DFT results

Crystal	Symmetry	System	Theory	Remark	Result
Al2NP	Pmc21	(110) surface, 9.0 Å film	DFT-HSE06	-	surface energy γ 0.90 J m-2
SrCuCo₂F₈	Cmmm, #65	(010) face, thickness t = 10.8 Å	HISS	-	calculated energy band gap 3.47 eV
In₄Al₃P₂As₅	Cm, #8	germanium atom occupying a phosphorus lattice site (next to 4 In), on 1 of 6 sublattice sites	DFT-HSE06	-	calculated largest gap near E_F 0.971 eV; calculated energy of the lowest unoccupied state relative to the highest occupied state 0.000 eV
La2Ru4Al3InB2	I4mm	-	DFT-r2SCAN	-	enthalpy of formation -0.64 eV/atom
HfSTe	P2₁/m, #11	bromine atom occupying a sulfur lattice site, on 1 of 8 sublattice sites	rev-vdW-DF2	-	calculated energy of the lowest unoccupied state relative to the highest occupied state 0.000 eV
Ru₂Co₃Ni	P3m1, #156	-	PBEsol+DMFT	-	largest lasting magnetic moment of any d shell in the paramagnetic regime 0.905 Bohr magnetons; max. instantaneous d moment 1.660 Bohr magnetons; m*/m_band 2.067
Al₅P₄Sb	Cm, #8	(010) face, thickness t = 5.9 Å	HSE12s	-	conduction band minimum below the vacuum level 5.01 eV
SrZn₂F₆	C2/m, #12	-	HISS	-	calculated energy band gap 7.98 eV
ZrTiAu₆	C2/m, #12	neutral titanium-on-gold antisite defect (next to 8 Au, 2 Ti and 2 Zr), 32-atom supercell, elemental reference states	vdW-DF-C09	doubtful: it includes the strain energy of another functional's geometry	E_f 0.08 eV
In₂Ga₃AlSb₆	Pm, #6	-	DFT-HSE06	-	calculated largest gap near E_F 0.550 eV; calculated energy of the lowest unoccupied state relative to the highest occupied state 0.550 eV
MgPt₈	I4/mmm, #139	copper atom occupying a platinum lattice site (next to 1 Mg and 11 Pt), on 1 of 24 sublattice sites	r2SCAN+rVV10	doubtful: it includes the strain energy of another functional's geometry	ΔE_sub 0.06 eV
Ni₇Si	Fm3̄m, #225	indium atom occupying a silicon lattice site, on 1 of 4 sublattice sites	rVV10	-	ΔE_sub 1.55 eV
MgHgI2	P63/mmc	neutral I vacancy, 32-atom cell, from the pure elements	DFT-HSE06	-	E_f 3.51 eV
Zn₃Ta₂O₈	C2/c, #15	boron atom occupying a zinc lattice site (site 2 of 2), on 1 of 6 sublattice sites	r2SCAN+D3(BJ)-ATM	-	total spin moment m_s of the cell 1 Bohr magnetons; largest single-site spin moment (m_max) 0.359 Bohr magnetons
Ag2S3	Fdd2	-	DFT-HSE06	-	calculated E_g^dir 1.989 eV
tungsten monoboride	C2/c, #15	-	DFT-PBEsol	-	average DOS within approximately ±0.4 eV of the Fermi level 0.375 states/eV per atom
SrRhAs	P2₁3, #198	(001) face, thickness t = 13.0 Å	DFT-HSE06	-	calculated energy band gap 0.00 eV
NiAs-type TiSe	P63/mmc	Mn substituting for Ti, 1 in 18	DFT-HSE06	doubtful	total spin moment m_s of the cell 8.795 Bohr magnetons; largest single-site spin moment (m_max) 4.321 Bohr magnetons
YCuO₃	Pbcm, #57	(010) face, thickness t = 18.2 Å	DFT-PBEsol	-	ionization potential 5.45 eV
Sr2IrN2	I4/mmm	-	PET-MAD-S 1.6 (machine-learned potential)	without LO-TO splitting	highest phonon wavenumber at q = 0 (without LO–TO splitting) 817 cm^-1
FeRh₄AuGa₂	P4/mmm, #123	neutral missing gold atom, 32-atom simulation cell	r2SCAN-L	-	average DOS within approximately ±0.4 eV of the Fermi level 0.738 states/eV per atom; spin polarisation of the electronic states near the Fermi level -0.25 %; total spin moment m_s of the cell 17.43 Bohr magnetons; largest single-site spin moment (m_max) 3.111 Bohr magnetons
orthorhombic calcium zirconate	-	silicon atom occupying an oxygen lattice site (3-fold site), on 1 of 24 sublattice sites	r2SCAN+rVV10	-	total spin moment m_s of the cell 2 Bohr magnetons; largest single-site spin moment (m_max) 0.763 Bohr magnetons
PdSbF₆	Fm3̄m, #225	(001) face, thickness t = 12.5 Å	DFT-r2SCAN	-	average DOS within approximately ±0.2 eV of the Fermi level 0.736 states/eV per atom
Sc₅Al₃N₈	P2/m, #10	-	BLYP	-	calculated largest gap near E_F 0.516 eV; calculated energy of the lowest unoccupied state relative to the highest occupied state 0.516 eV
Ti₂VCN₂	I4/mmm, #139	nickel atom occupying a vanadium lattice site, on 1 of 5 sublattice sites	MACE-MPA-0 (machine-learned potential)	-	ΔE_sub 3.46 eV
Hf2Au3Cu	-	(110) film, about 7 Å thick, with Ag for the outermost Au	DFT-PBEsol	-	average DOS within approximately ±0.2 eV of the Fermi level 0.713 states/eV per atom
Ge2Si	P-3m1	(10-10) surface, 10.3 Å film, hydrogen-capped	DFT-PBEsol	-	ionization potential 4.56 eV
Sr₃Ga₈	P1̄, #2	neutral missing strontium atom (14-fold site), supercell size: 44 atoms, chemical potential limit: Ga-rich	r2SCAN+SOC	doubtful: it includes the strain energy of another functional's geometry	E_f 1.23 eV
Co2NiIr2Al5	Cm	-	DFT-PBEsol	-	average volume per atom 12.3 Å3/atom
TiNbRu2	P4/mmm	-	DFT-PBEsol	-	softest optical mode frequency at q = 0 (negative if unstable) 56.40 cm^-1
NaLiZnTe₂	P3m1, #156	(112̄0) face, thickness t = 13.3 Å	optB88-vdW	-	calculated energy band gap 1.51 eV
Ta₃Mo₃C₄N₂	P2, #3	-	DFT-PBEsol	-	average volume per atom 10.5 Å3/atom